DFT results

Compound; Space group; System; Functional; Remark; Result
In₃PAsSb(100) surface; Imm2; 8.9-Å-thick slab; GGA-PBE; -; E_vac − E_CBM 4.1 eV
KTiSe₂(112̄0) surface; R3m; 5.6-Å-thick slab; GGA-PBEsol; -; magnetization M 0.0 μB per atom
pyrite-type PtBi2; Pa-3; (001) surface, 6.7 Å film; rev-vdW-DF2; doubtful: it includes the strain energy of another functional's geometry; γ_surf 0.8 J m-2
PtCu₅(100) surface; C2/m; 5.2-Å-thick slab; GGA-PBEsol; -; WF 4.6 eV
HfCoNiSi₂(100) surface; P4/nmm; 7.4-Å-thick slab; r²SCAN; -; N(E) within ~0.2 eV of E_F 0.699 states/eV per atom
K₂AgSb; Cmcm; -; SCAN; -; calculated bandgap 1.4 eV
RuAl₂(100) surface; I4/mmm; 9.4-Å-thick slab; r²SCAN; -; "mean nearest-neighbour distance 2.548 Å; height difference between the highest and lowest nuclei in the film 7.736 Å; minimum distance between any two atoms 2.473 Å"
B11 TiCu(101) surface; -; 8.3-Å-thick slab; BLYP; doubtful: it includes the strain energy of another functional's geometry; γ_surf 1.6 J m-2
anti-NiAs-type niobium mononitride(101̄0) surface; -; 10.2-Å-thick slab; GGA-PBEsol; -; N(E) within ~0.2 eV of E_F 0.500 states/eV per atom
Al₃As₂Sb; P3m1; neutral Sb vacancy defect (site 2 of 2), calculated in a cell of 36 atoms; GGA-PBE; doubtful: the moment doesn't fit the electron count, so bands are partly filled on this k-mesh; "total spin moment m_s of the cell 0.875 μ_B; largest on-site spin moment 0.052 μ_B"
CoNiGeSi(001) surface; P2₁/m; 5.8-Å-thick slab; r²SCAN; -; N(E) within ~0.2 eV of E_F 0.538 states/eV per atom
MnFe; Pm3̄m; -; GGA-PBEsol; -; volume per atom 11 Å³ per atom